Task: estimate the PBEsol result for Li4Ba2Cd4Si3Ge (space group Cm, monoclinic).
Answer: electronic density of states near the Fermi level (within about 0.4 eV) 0.261 states/eV per atom and E_mix (ref. Li2BaCd2Ge2 and Li2BaCd2Si2, both R-3m) 0.463 meV atom⁻¹

Q: What does r2SCAN give for a Ni atom occupying a Pt lattice site (Ni_Pt) in Nb2Mn3Pt (space group P6_3/mmc, hexagonal) (substituted fraction x = 1/6)?
A: The electronic density of states near the Fermi level (within about 0.4 eV) is 0.922 states/eV per atom.

Task: estimate the optPBE-vdW result for Zr2TiCo6P6 (space group Fmmm, orthorhombic).
Answer: electronic density of states near the Fermi level (within about 0.4 eV) 0.610 states/eV per atom, spin polarisation in the vicinity of the Fermi level -3.30 % and maximum site-projected spin moment 0.494 Bohr magnetons

Q: What does HISS give for a neutral Sr vacancy (V_Sr) in Sr2ZnGa4Al3 (space group P-4m2, tetragonal) (simulation box of 30 atoms)?
A: The electronic density of states near the Fermi level (within about 0.4 eV) is 0.261 states/eV per atom.

Task: estimate the PBEsol result for a neutral Zn vacancy (8-fold site) in Ca2AgZn5 (space group P21/m) (32-atom cell).
Answer: electronic density of states near the Fermi level (within about 0.4 eV) 0.489 states/eV per atom

Q: What does r2SCAN give for La6IrTe2 (space group P31m)?
A: The electronic density of states near the Fermi level (within about 0.4 eV) is 0.989 states/eV per atom.

Q: What does r2SCAN+rVV10 give for AgCu4 (space group C2/m, monoclinic)?
A: The electronic density of states near the Fermi level (within about 0.4 eV) is 0.269 states/eV per atom.

Q: What does PBEsol give for Ta4Rh3 (space group P6/mmm, hexagonal) (remark: doubtful: the average over energy may be far from the value at the Fermi level itself, and can even change the other way)?
A: The electronic density of states near the Fermi level (within about 0.4 eV) is 0.761 states/eV per atom.

Q: What does SG4 give for LaPdIn4Ga2 (space group P4/mmm, tetragonal)?
A: The electronic density of states near the Fermi level (within about 0.4 eV) is 0.306 states/eV per atom.

Task: estimate the r2SCAN+rVV10 result for Sc2LiAlGa (space group Pmc2_1, orthorhombic).
Answer: electronic density of states near the Fermi level (within about 0.4 eV) 0.679 states/eV per atom and E_mix (ref. Sc2LiGa2 and Sc2LiAl2, both P4/mbm) -0.213 meV atom⁻¹

Task: estimate the vdW-DF-cx result for Ca2Au2PSb (space group P3m1, trigonal) (remark: doubtful).
Answer: electronic density of states near the Fermi level (within about 0.4 eV) 0.293 states/eV per atom

Task: estimate the rVV10 result for a Sc atom occupying a Ta lattice site (Sc_Ta) (site 2 of 2) in Ta2NbWS8 (space group P3m1, trigonal) (substituted fraction x = 1/6).
Answer: electronic density of states near the Fermi level (within about 0.4 eV) 0.481 states/eV per atom

Task: estimate the r2SCAN result for a Co atom occupying a Pd lattice site (Co_Pd) in PdAu3 (space group P6_3/mmc, hexagonal) (substituted fraction x = 1/6) (remark: doubtful).
Answer: electronic density of states near the Fermi level (within about 0.4 eV) 0.339 states/eV per atom and spin polarisation in the vicinity of the Fermi level -8.32 %

Q: What does rVV10 give for a neutral Sn-on-Hf antisite (Sn_Hf) (site 1 of 2) in Hf2TaSnS8 (space group P3m1, trigonal) (simulation box of 48 atoms) (remark: doubtful: the average over energy may be far from the value at the Fermi level itself, and can even change the other way)?
A: The electronic density of states near the Fermi level (within about 0.4 eV) is 0.192 states/eV per atom.

Q: What does r2SCAN give for Fe5Co6Ga (space group Immm, orthorhombic)?
A: The electronic density of states near the Fermi level (within about 0.4 eV) is 0.295 states/eV per atom, the spin polarisation in the vicinity of the Fermi level is -4.45 % and the maximum site-projected spin moment is 3.055 Bohr magnetons.

Q: What does HSE06 give for a Sn atom occupying a Si lattice site (Sn_Si) in CaZnSi (space group P6_3/mmc, hexagonal) (x_Sn = 25%)?
A: The electronic density of states near the Fermi level (within about 0.4 eV) is 0.187 states/eV per atom.

Task: estimate the HSE06 result for V substituting for Sc in Sc2TiSnN (space group P4/mmm) (1 in 12).
Answer: electronic density of states near the Fermi level (within about 0.4 eV) 0.411 states/eV per atom, spin polarisation in the vicinity of the Fermi level -3.80 %, total spin moment per cell 8.079 Bohr magnetons and maximum site-projected spin moment 2.131 Bohr magnetons

Task: estimate the HISS result for Bi substituting for Ca in CaCuSb (space group P63/mmc) (1 in 8).
Answer: electronic density of states near the Fermi level (within about 0.4 eV) 0.178 states/eV per atom

Task: estimate the PBEsol result for Ta3Mo13 (space group Amm2).
Answer: electronic density of states near the Fermi level (within about 0.4 eV) 0.530 states/eV per atom

Task: estimate the LAK result for La3YSb4 (space group Cmmm).
Answer: electronic density of states near the Fermi level (within about 0.4 eV) 0.118 states/eV per atom

Task: estimate the MS-B86bl result for La3Pt2Si4 (space group C2/m, monoclinic).
Answer: electronic density of states near the Fermi level (within about 0.4 eV) 0.571 states/eV per atom

Task: estimate the r2SCAN result for a neutral Ag vacancy in Fr2AgF6 (space group Fm-3m) (36-atom cell) (remark: doubtful: the average over energy may be far from the value at the Fermi level itself, and can even change the other way).
Answer: electronic density of states near the Fermi level (within about 0.4 eV) 1.530 states/eV per atom

Task: estimate the r2SCAN result for HfTaMn2 (space group Fm-3m, cubic).
Answer: electronic density of states near the Fermi level (within about 0.4 eV) 0.731 states/eV per atom, spin polarisation in the vicinity of the Fermi level -51.29 % and maximum site-projected spin moment 0.546 Bohr magnetons

Task: estimate the PBEsol result for a neutral Sc-on-Zn antisite (Sc_Zn) (site 3 of 3) in Sc4AgZn5 (space group P4/mmm, tetragonal) (simulation box of 40 atoms).
Answer: electronic density of states near the Fermi level (within about 0.4 eV) 0.803 states/eV per atom